Simulation summary

ScHfPTe [R3m, no. 160] / DFT (r2SCAN) / solar absorptance at zero transmittance 52 % / light transmittance τv of a 10 nm layer 39 % / width of the energy range where the principal components of Re ε differ in sign 0.00 eV / average interband ε₂ between 800 and 2500 nm 31
Ba2AuAs2 [C2/m, no. 12] / r2SCAN+rVV10 / solar absorptance at zero transmittance 61 % / light transmittance τv of a 10 nm layer 33 % / width of the energy range where the principal components of Re ε differ in sign 0.00 eV / average interband ε₂ between 800 and 2500 nm 5.3